Calculated properties

Crystal, Symmetry, System, Method, Density of states within about 0.4 eV of the Fermi level [states/eV per atom]
Hf2 Nb1 S8 Zr1, P-3m1, -, PBE+D3(BJ), 0.215
TaWMo2Se8, Pmm2, "+2.25% biaxial strain in the (010) plane, other dimensions held", vdW-DF-cx, 0.239